Computed values

| compound | system | functional | remark | Arrhenius activation energy for molecular desorption (250 °C) [eV] | log10 of the molecular desorption rate constant in s⁻¹ at 150 °C | log10 of the molecular desorption rate constant in s⁻¹ at 250 °C | log10 of the molecular desorption rate constant in s⁻¹ at 350 °C |
|---|---|---|---|---|---|---|---|
| a-SiO2 (4.1 OH/nm²) | tricarbonyl(trimethylenemethane)ruthenium adsorbed on a full inhibitor layer of benzotriazole (bound by benzotriazole + OH* → C6H4N3* + H2O; 2.1 per nm²), less one molecule per cell,, lateral cell area: 1.45 nm² | transition-state theory on HSE06-D3(BJ)//r2SCAN+rVV10 | not checked against measurements; one patch of a glass that a learned potential made; the reference layer relaxed to a lower form; the slab has a lower form; with estimated vibrations | 0.67 | 9.6 | 11.1 | 12.2 |